DFT results

We ran DFT-r2SCAN on a Zn atom (bonded to 5 O; 3.75 Å from the defect) at an O vacancy (charge +2; the missing O was bonded to 2 In, 1 Ga and 1 Zn; nearest metals Ga at 2.2 Å, In at 2.3 Å, In at 2.6 Å, Zn at 3.7 Å and Zn at 3.7 Å) in amorphous InGaZnO4 of low density (5.53 g/cm³) (remark: not checked against measurements; a learned potential made the glass; includes a lasting rearrangement of the glass; without the cell's charged background, about 0.2 eV higher per unit of positive charge; with the core hole its sign may differ) and found that its initial-state ΔBE(Zn 1s) vs. the Zn mean in the defect-free film is -0.85 eV and its initial-state Zn 1s core-level binding energy shift relative to the same atom in the defect-free structure is -0.30 eV.